At the RPBE//rev-vdW-DF2 level, Rh(CH₂CHCH₂)₃(a) → Rh(CH₂CHCH₂)₂(a) + CH₂CHCH₂(a) on the rhodium (100) surface (remark: the path may not begin at the reactant's pose; it probably has a faster way to split; the saddle is mainly another motion than the bond's breaking) shows an energy of the transition state relative to the gas-phase reactant of -1.38 eV.

According to r2SCAN+rVV10//rev-vdW-DF2, the reaction Al(N(CH3)2)3* → Al(N(CH3)2)2* + N(CH3)2* on Al-terminated RuAl(100) precovered with 1.9 PF3 per nm² (1.61 nm² of surface per periodic cell) (remark: the same calculation in rev-vdW-DF2 missed its lab check on clean surfaces' barriers; only an estimate, as no saddle converged; a reactant or product has no intact minimum) has an energy of the transition state relative to the gas-phase reactant of -1.82 eV and an energy of the transition state less that on the clean surface, both relative to the gas of 0.36 eV.

According to RPBE//rev-vdW-DF2, the reaction H2* → 2 H* on Al-terminated γ-TiAl(110) precovered with 10.2 CH3 per nm² (1.37 nm² of surface per periodic cell) (remark: the layer has a lower arrangement that the search missed; the surface itself rearranges; counts from the reactant's rearranged layer; may include a further rebuilding of the surface) has an energy of the transition state relative to the gas-phase reactant of 1.50 eV and an energy of the transition state less that on the clean surface, both relative to the gas of 0.46 eV.

At the RPBE//rev-vdW-DF2 level, the reaction Al(C2H5)3* → Al(C2H5)2* + C2H5* on Al-terminated θ-CuAl2(001) precovered with 2.2 Me-amd per nm² (1.83 nm² cell, Me-amd: N,N'-dimethylacetamidinate) (remark: the layer has a lower arrangement that the search missed; the barrier may be too high, as the path starts above the reactants' lowest state; the saddle has no imaginary mode on a rigid slab; the layer rearranges into a higher form than its reference, and a lower one may exist) shows an energy of the transition state relative to the gas-phase reactant of 2.34 eV.

According to r2SCAN+rVV10//rev-vdW-DF2, the reaction WO2Cl2* → WO2Cl* + Cl* on Si-terminated tetragonal WSi2(112) precovered with 4.0 N(CH3)2 per nm² (1.24 nm² cell) (remark: the same calculation in rev-vdW-DF2 missed its lab check on clean surfaces' barriers; the saddle has no imaginary mode on a rigid slab; the surface itself rearranges; the layer rearranges into a higher form than its reference, and a lower one may exist; any barrier to entering the layer is left out) has an energy of the transition state relative to the gas-phase reactant of -1.16 eV.

At the optB88-vdW//rev-vdW-DF2 level, the reaction Ru(dmpd)2* → Ru(CH3C(CH)CHC(CH2)CH3)(dmpd)* + H* on Ru(0001) precovered with 1.3 dmpd per nm² (1.59 nm² cell, dmpd: 2,4-dimethylpentadienyl) (remark: the same calculation in rev-vdW-DF2 missed its lab check on clean surfaces' barriers; any barrier to entering the layer is left out) shows an energy of the transition state relative to the gas-phase reactant of -0.80 eV.

According to r2SCAN+rVV10//rev-vdW-DF2, the reaction AlH3(N(CH3)3)* → AlH2(N(CH3)3)* + H* on Al/Ni-terminated NiAl(110) precovered with 2.4 dmap per nm² (1.64 nm² cell, dmap: 1-dimethylamino-2-propoxide) (remark: the same calculation in rev-vdW-DF2 missed its lab check on clean surfaces' barriers; the layer has a lower arrangement that the search missed; any barrier to entering the layer is left out) has an energy of the transition state relative to the gas-phase reactant of -1.97 eV.

According to RPBE//rev-vdW-DF2, the reaction Ir(C2H4)2(Cp)* → Ir(C2H4)(Cp)* + C2H4* on Ir(211) (remark: it probably has a faster way to split; only an estimate, as no saddle converged; further bonds break past the saddle) has an energy of the transition state relative to the gas-phase reactant of -2.04 eV.

At the rev-vdW-DF2 level, the reaction H2O* → OH* + H* on Mo(110) precovered with 1.8 CH2CHCHCH2 per nm² (1.12 nm² cell) (remark: this method missed its lab check on clean surfaces' barriers; the layer has a lower arrangement that the search missed; any barrier to entering the layer is left out) shows an energy of the transition state relative to the gas-phase reactant of -0.27 eV.

According to RPBE//rev-vdW-DF2, Br loss from MoBr₄* to give MoBr₃* and Br* on the Si-terminated (112) facet of tetragonal-phase MoSi₂ already carrying 5.6 I adatoms per nm² (1.24 nm² of surface per periodic cell) (remark: the surface itself rearranges; the layer rearranges into a higher form than its reference, and a lower one may exist; the search may have missed a lower arrangement of the layer) has an energy of the transition state relative to the gas-phase reactant of 3.73 eV and an energy of the transition state less that on the clean surface, both relative to the gas of 5.14 eV.

At the RPBE//rev-vdW-DF2 level, the reaction SiH2I2* → SiHI2* + H* on Si-terminated NiSi2(111) precovered with 7.8 CO per nm² (1.15 nm² cell) (remark: the layer has a lower arrangement that the search missed; the surface itself rearranges; counts from the reactant's rearranged layer; the top may be too high, as its layer is in a higher form than the reactant's; the layer is metastable) shows an energy of the transition state relative to the gas-phase reactant of 1.37 eV.

According to RPBE//rev-vdW-DF2, the reaction Zr(N(CH3)2)3(Cp)* → Zr(N(CH3)2)3* + (Cp)* on Si-terminated ZrSi2(021) (axes c < a < b) (remark: the path may rise further; only an estimate, as no saddle converged) has an energy of the transition state relative to the gas-phase reactant of 1.42 eV.

According to rev-vdW-DF2, the reaction NiCp(NO)* → Ni(Cp)* + NO* on Ni-terminated δ-Ni2Si(100) (axes b < a < c) precovered with 13.4 Si per nm² (1.05 nm² of surface per periodic cell) (remark: this method missed its lab check on clean surfaces' barriers) has an energy of the transition state relative to the gas-phase reactant of -2.15 eV.

At the r2SCAN+rVV10//rev-vdW-DF2 level, the reaction Co(acac)2* → Co(CH3C(O)CHC(CH2)O)(acac)* + H* on Co/Si-terminated CoSi(100) precovered with 3.8 I per nm² (1.56 nm² cell, acac: acetylacetonate) (remark: the same calculation in rev-vdW-DF2 missed its lab check on clean surfaces' barriers; the barrier may be too high, as the path starts above the reactants' lowest state; the search may have missed a lower arrangement of the layer; the slab's lower magnetic state isn't used; may be bound too weakly, as this method favours another spin) shows an energy of the transition state relative to the gas-phase reactant of -0.83 eV and an energy of the transition state less that on the clean surface, both relative to the gas of 1.42 eV.

At the RPBE//rev-vdW-DF2 level, the reaction Pt(CH3)2(CO)2* → Pt(CH3)(CO)2* + CH3* on Si-terminated PtSi(011) (axes b < a < c) precovered with 17.7 Pt per nm² (1.58 nm² of surface per periodic cell) shows an energy of the transition state relative to the gas-phase reactant of -0.25 eV.